A C atom (in CH3; bonded to 3 H, and to Si of the surface) of reacted AlMe2(OiPr) (split into C4H10AlO (on O) and CH3 (on Si)) on SiO$_{2}$ (amorphous, 4.1 surface OH per nm²) (coverage = 0.69/nm2) was studied in HSE06 ΔSCF on r2SCAN+rVV10 geometries (remark: its lab check passed, but had no case like this; one small patch, and a learned potential made the glass; the surface is metastable, as it has a lower form; other products may be lower), where its binding energy E$_{b}$ of the carbon 1s level with respect to the vacuum level of the surface without adsorbates (calibrated to one measured line) equals 290.22 eV.
loss of one H atom from adsorbed CH$_{2}$NH$_{2}$ to the surface, forming CHNH$_{2}$* and H*, on Si-terminated CoSi$_{2}$(111) was studied in r2SCAN+rVV10//rev-vdW-DF2 (remark: the same calculation in rev-vdW-DF2 missed its lab check), where its E$_{TS}$ − E$_{IS}$, with the adsorbed reactant as initial state equals 0.55 eV.